| formula | case | functional | remark | result |
|---|---|---|---|---|
| interstitial Si in the subsurface region of the Al-terminated γ-TiAl (110) surface | indices of the four-atom cell, 1.5 Si atoms/nm², most stable site 2.15 to 5 Å deep | BEEF-vdW on rescaled rev-vdW-DF2 geometries | the same calculation in rev-vdW-DF2 missed its lab check on pure metals; a whole plane shifted sideways, so it may depend on the slab's size; metastable, as a structure with a displaced host atom lies over 1 eV lower; reference state: metastable, as a structure with a displaced host atom lies lower | relative energy vs. surface Si 2.87 eV |
| a shorted capacitor of wurtzite Al0.67Sc0.33N (0001) between Ti-ended TiN(111) electrodes | 8 cation planes thick, ordered alloy with zigzag chains of the rarer cation, rock-salt TiN strained to fit the film, abrupt single-domain model, polarized from bottom to top, with one N vacancy in the layer of cation plane 3 from the bottom, one per 55 Å², neutral cell | r2SCAN+rVV10 | not checked against measurements; the electrode is strained by up to 5.6% | formation energy of a vacancy with respect to N2 at 0 K, without correction 4.96 eV; excess Bader electron count due to the defect, summed over the bottom electrode's own atoms 0.24; electrons transferred from defect to top-electrode atoms (Bader) 0.01 |